Computed values

Calculations on K₄Ge(P₂S₆)₂ (C2/c, No. 15) with rVV10 yield a formation energy of -0.69 eV/atom.